{"compound": "Cs₅Tl₃Ni₈Cr₁₂O₄₈", "space_group": "P1", "method": "r2SCAN+U", "remark": "the magnetic order is undecided", "largest atomic moment [μB]": 1.70, "magnetisation [T]": 0.04, "lead of parallel spins over the best other order [meV per magnetic atom]": -1}
{"compound": "Re₈CuAl₅", "space_group": "P4/mmm", "method": "r2SCAN, with independent particles", "film's extinction coefficient k at 365 nm": 3.39, "film's refractive index n at 365 nm": 4.29}
{"compound": "TaRu₂", "space_group": "Pnma", "method": "r2SCAN", "net moment [μB per atom]": 0.00}
{"compound": "Ge₂Br", "space_group": "P3̄m1", "system": "(0001) facet", "method": "r2SCAN+rVV10", "surface energy [J/m²]": 0.12}
{"compound": "ScGa₃S₆", "space_group": "P3₁", "system": "(101̄1) facet", "method": "r2SCAN", "surface energy [J/m²]": 0.52}
{"compound": "Bi3Re3O11", "space_group": "Pn-3", "method": "r2SCAN", "largest atomic moment [μB]": 0.61, "magnetisation [T]": 0.00, "size of the spin polarisation at Fermi level [%]": 13, "lead of parallel spins over the best other order [meV per magnetic atom]": -34}
{"compound": "PtSbTe₃", "space_group": "R3̄m", "method": "r2SCAN+D4", "net moment [μB per atom]": 0.00}
{"compound": "La₃Ga₂AlCr₂O₁₂", "space_group": "I4̄2d", "method": "r2SCAN", "bulk modulus [GPa]": 164}
{"compound": "kawazulite (Bi₂Te₂Se)", "method": "r2SCAN+rVV10", "net moment [μB per atom]": 0.00}
{"compound": "copper", "method": "r2SCAN", "product of λ and the phonons' mean square energy in r2SCAN, with any correction for spin-orbit coupling [meV²]": 55, "logarithmic mean energy of the phonons that couple in r2SCAN, with any correction for spin-orbit coupling [meV]": 18.7}
{"compound": "In₂Sn", "space_group": "P3̄m1", "system": "(112̄2) facet", "method": "r2SCAN+rVV10", "remark": "perhaps lowered by a distortion", "surface energy [J/m²]": 0.39}
{"compound": "CuBi", "space_group": "Pmma", "method": "r2SCAN+rVV10", "density [g/cm³]": 10.45, "energy above competing phases [meV/atom]": 78, "cohesive energy [eV/atom]": 3.26, "states at Fermi level [per eV per atom]": 0.29}
{"compound": "Sr2Pb", "space_group": "P63/mmc", "method": "HSE06", "net moment [μB per atom]": 0.00}
{"compound": "Sc2WO6", "space_group": "P2/c", "method": "r2SCANh, of the electrons alone, at long wavelengths", "refractive index": 2.203, "birefringence": 0.103}
{"compound": "SiS2F12", "space_group": "R-3m", "system": "(0001) surface", "method": "r2SCAN+rVV10", "surface energy [J/m²]": 0.08}
{"compound": "Pr₂AlGe₄", "space_group": "Pnma", "system": "wavelength: 633, thickness: 10", "method": "PBEsol, for the best-conducting or the mean polarisation", "remark": "above a zero of ε1 at 2.36 eV that is too damped to count", "energy of the lowest plasmon for the best-conducting or the mean polarisation [eV]": 14.76}